{"compound": "α-cristobalite SiO₂(101) with a single-silanol density of 4.9 nm⁻²", "system": "band of the O-H stretch of hydrogen-bonded OH bonded to Si (one mode per cell) at the reacting site before the step O-HfCl3* + MeOH → O-HfCl2(OMe)* + HCl (earlier: HfCl4 binds at O-H and loses Cl as HCl), lateral cell size 1.6 nm²", "method": "PBEsol", "remark": "not checked against measurements", "absolute IR intensity A per cell (E-field perpendicular to the surface) [km/mol]": 140}
{"compound": "hydrogen-terminated silicon (100)-(2×1) with one hydrogen atom at each end of every dimer", "system": "band of the wag of H bonded to two B (mixed with the motion of the slab's own bonds; Si-B stretch of BH bonded to B and Si; the lower in wavenumber of 2 such; one mode per cell) at the reacting site after the step Si-H* + B2H6 → Si-B2H5* + H2, lateral cell size 1.2 nm²", "method": "r²SCAN+rVV10", "remark": "not checked against measurements; the product may have lower forms", "absolute IR intensity A per cell (E-field perpendicular to the surface) [km/mol]": 2.4}